Crystal, Symmetry, Functional, Result, lab value
Ni5PdSe12, C2/m, r2SCAN+rVV10, ρλ along the worst axis 31.1 ×10⁻¹⁶ Ω m², -
Co2MnAl, P4/mmm, r2SCAN, bare intraband plasma frequency ħω_p 3.37 eV; minimum unscreened plasma energy over polarizations 3.27 eV; lowest-energy plasmon 17.90 eV; solar absorptivity of the opaque material 48 %; fraction of daylight transmitted by a 10-nm-thick film 24 %; bandwidth of hyperbolic dispersion 0.00 eV, -
Hf3Fe4Ge4, Immm, r2SCAN, mean Hf Bader volume 14.1 Å3; mean Fe Bader volume 13.1 Å3; mean Ge Bader volume 18.7 Å3, -
BaPd, Cmcm, r2SCAN, mean net atomic charge of Ba from Bader analysis 1.15 e; mean net atomic charge of Pd from Bader analysis -1.15 e, -
BaPdPtGa5, Imm2, r2SCAN, barium electric field gradient (V_zz) 9.31 ×10²¹ V/m²; quadrupole asymmetry parameter for barium 0.20; absolute value of the nuclear quadrupole coupling constant of barium 53.1 MHz; highest-frequency Ba NQR line 26.7 MHz, -
La2CdIn, Fm-3m, r2SCAN, magnetic moment on the lanthanum atom 0.20 Bohr magnetons; magnetic moment on the cadmium atom 0.07 Bohr magnetons; magnetic moment on the indium atom -0.06 Bohr magnetons, -
β-TeO2, Pbca, r2SCAN+rVV10, bulk elastic modulus 38 GPa, bulk modulus 51.3 GPa (orthorhombic)
Fr2NaAcI6, Fm-3m, r2SCAN+rVV10, convex hull distance ΔE_hull 48 meV atom⁻¹; volumetric mass density 4.91 g/cm3; formation enthalpy with spin-orbit coupling -1.685 eV per atom, -